compound, symmetry, functional, formation energy [eV/atom]
BaTaTe3, "P6_3/mmc, No. 194", PET-OMAD-S (machine-learned potential), -0.82